{"compound": "BaC₄O₄", "space_group": "C2/m", "method": "r²SCAN", "remark": "without LO-TO splitting", "highest-frequency Γ mode without LO–TO splitting [1/cm]": 1818}